Calculated properties

[transition-state theory on HSE06-D3(BJ)//r2SCAN+rVV10] amorphous HfO2 with 6.7 OH per nm², reaction [C4H10N]* + HfCl4 → Cl* + [C4H10N]HfCl3 at a full inhibitor layer of butylamine (bound by BuNH2 + OH* → C4H10N* + H2O; 4.2 per nm²), 1.19 nm² cell, gas at 10 Pa (remark: not checked against measurements; one patch of a glass that a learned potential made; with estimated vibrations): log10 of the net rate per site in s⁻¹, ignoring competing reactions (150 °C) = -0.4, log10 of the net rate per site in s⁻¹, ignoring competing reactions (250 °C) = -0.6, log10 of the net rate per site in s⁻¹, ignoring competing reactions (350 °C) = -0.7